First-principles data

According to r²SCAN+rVV10, a rearranged, otherwise bare β-Si3N4(0001) slab with H adatoms at an areal density of 2.7 nm⁻² (surface area of 1.50 nm² per cell) (remark: from a provisional projection) has a H-Si ICOHP (avg.), added H attached to 1 Si of -6.55 eV and a mean BO(H–Si) by ICOBI, added H bonded to 1 Si of 0.89.